Calculated properties

Formula; Symmetry; Case; Theory; Remark; Result
intermetallic Mn₂PtCu₈; #12; -; DFT (r2SCAN); not the ground state; "DOS within ~0.4 eV of E_F 0.375 states/eV per atom; spin polarization near the Fermi level -21.01 %; highest spin magnetic moment among all atomic sites 3.926 μB"
V₂CrCN₂; #69; (001) biaxial strain, ε = -0.5%; DFT-PBEsol; -; "DOS within ~0.4 eV of E_F 0.746 states/eV per atom; highest spin magnetic moment among all atomic sites 1.141 μB; energy difference ΔE with respect to the unstrained lattice 1.081 meV per atom; average in-plane stress (tensile positive) -3.756 GPa"
Y₄SiPTeSe; #74; C2/m-ordered, unlike-pair fraction 100%; DFT-PBEsol; -; "DOS within ~0.4 eV of E_F 0.256 states/eV per atom; G_VRH 48.20 GPa; isotropic Young's modulus in the Voigt–Reuss–Hill (VRH) scheme 119.6 GPa; maximum zone-centre phonon frequency ω_max of the modelled cell 300.9 cm-1; configurational energy (P2/m ordering taken as zero) 71.81 meV per atom; Poisson's ratio (Hill) 0.240"
strontium iron rhodium arsenide (SrFeRhAs₂); #22; I4̄m2-ordered; DFT (LDA); -; DOS within ~0.4 eV of E_F 0.568 states/eV per atom